First-principles data

crystal & case & theory & remark & result \\
\hline
T′-lanthanum copper oxide & temperature: 300, mass of: La, mass: 75.0 & Boltzmann equation in the hybrid HSE06, with La's mass set to 75 & without scattering by spins, k-mesh untested & HSE06 phonon thermal conductivity in the b direction at 300 K from Boltzmann transport theory with one element's mass artificially altered 10.71 W m-1 K-1; HSE06 phonon thermal conductivity in the c direction at 300 K from the Boltzmann transport equation with the mass of one atomic species changed 4.86 W m-1 K-1 \\
manganochromite (manganese(II) chromite) & temperature: 300, grain: 20, mass of: Cr, mass: 27.0 & Boltzmann equation in the hybrid HSE06, with Cr's mass set to 27 & without scattering by spins & HSE06 phonon thermal conductivity in the b direction at 300 K from Boltzmann transport theory with one element's mass artificially altered 36.03 W m-1 K-1; HSE06 phonon thermal conductivity in the c direction at 300 K from the Boltzmann transport equation with the mass of one atomic species changed 36.03 W m-1 K-1; κl,avg (grain size 20 nm, T = 300 K, BTE/HSE06, mass of one species changed) 9.51 W m-1 K-1 \\